Computed values

amorphous InGaZnO4 of low density (4.75 g/cm³), Zn atom (neighbours O at 1.81, 1.91 and 2.06 Å; nearest metal In at 2.82 Å; 4.38 Å from the defect) at an O vacancy holding one H (charge 0; as H on metal; the missing O was bonded to 2 In, 1 Ga and 1 Zn; nearest metals Zn at 2.0 Å, Ga at 2.2 Å, In at 2.6 Å, In at 2.9 Å and Ga at 3.2 Å)
functional: r²SCAN
remark: not checked against measurements; a learned potential made the glass; the isotropic part lacks core polarization; this form is never the stable one in HSE06
isotropic ⁶⁷Zn hyperfine coupling: 14.3 MHz
principal ⁶⁷Zn hyperfine value (smallest in size): 13.7 MHz
principal ⁶⁷Zn hyperfine value (middle in size): 14.1 MHz
principal ⁶⁷Zn hyperfine value (largest in size): 15.1 MHz